orthorhombic Re₃B [Cmcm], uniaxial [100] strain of -0.5%
functional: DFT-PBEsol
DOS within ~0.2 eV of E_F: 0.539 states/eV per atom
strain energy: 0.412 meV per atom
uniaxial stress (tension positive): -2.240 GPa

tetragonal HfWO₄ [P4/mmm]
functional: revTPSS
DOS within ~0.2 eV of E_F: 0.679 states/eV per atom